{"compound": "silver phosphide", "space_group": "Pmmn", "method": "PBEsol", "volume [Å³/atom]": 16.3}
{"compound": "CsRbThPbS4", "space_group": "P2/m", "method": "r2SCAN+SOC", "volume [Å³/atom]": 31.3}